Simulation summary

monoclinic ZrO2 (P21/c), Ge on Zr's site next to a vacancy of O, charge +2, on the O site with 3 Zr at 2.05 to 2.16 Å, atom: Zr with 6 O at 2.03 to 2.24 Å, 2.2 Å from the defect
functional: r2SCAN ΔSCF
remark: such values missed their lab check, which had only other elements
Zr 3d binding energy shift with respect to the pristine bulk: 0.59 eV
initial-state Zr 3d binding-energy shift with respect to the pristine crystal: 0.59 eV
final-state term of the Zr 3d CLS (referenced to the defect-free bulk): 0.00 eV